- thermal ALD of molybdenum films on Mo(321) from Mo(CO)6, with N2H4 as the second reactant, doses: 10 Pa for 2 s then 100 Pa for 10 s, with 5 s purges: a mean-field microkinetic model on r2SCAN+rVV10//rev-vdW-DF2 (worse than guessing on published processes) (remark: this model missed its lab check; every site acts as a step edge in the model; the model has no sink for the precursor's carbon, so any that stays limits growth; saturation is unsure, as dense layers rebuild the surface; no growth of Mo, with solid C favoured; that may be false, as this functional puts deposition too far uphill; not yet steady) net areal density of Mo atoms added per cycle at 100 °C 0.015 atoms/nm²
- thermal ALD of MoSi2 on Si-terminated tetragonal MoSi2(112) from MoCl5, then SiH3N(CH3)2, doses: 10 Pa for 2 s then 100 Pa for 10 s, with 5 s purges: a mean-field microkinetic model on rev-vdW-DF2 (worse than guessing on published processes) (remark: this model missed its lab check; some by-products' volatility is assumed; saturation is unsure, as dense layers rebuild the surface; etching; that may be false, as this functional puts deposition too far uphill; the amount may depend on the film's assumed reach) net areal density of Mo atoms added per cycle at 200 °C -2.7 atoms/nm², net areal density of Si atoms added per cycle at 200 °C -5.4 atoms/nm², net areal density of Mo atoms added per cycle at 300 °C -5.0 atoms/nm², net areal density of Si atoms added per cycle at 300 °C -10 atoms/nm²